Computed values

compound, space group, case, theory, result
trigonal TiTa2C3, P-3m1, "point defect N_C (site 4 of 4), 1/24 substitution", r²SCAN, density of states within about 0.4 eV of the Fermi energy 0.275 states/eV per atom
VSn2, -, "(0001) film, about 7 Å thick, with Pb for the outermost Sn", r²SCAN, highest spin magnetic moment among all atomic sites 2.898 μ_B